Simulation summary

Cd3MgS2Se2 (Cmmm)
functional: M06
calculated energy gap: 1.13 eV

BaSr2AlO4F (I4/mcm), -1.6% equibiaxial strain in (110)
functional: HSE
calculated energy gap: 6.12 eV

scheelite strontium tungstate (I4_1/a), (110)-plane biaxial strain: -3.6%, cell clamped out of plane
functional: HSE
calculated energy gap: 6.02 eV

ZrTeS4 (P2/m)
functional: MN12-SX
calculated energy gap: 1.54 eV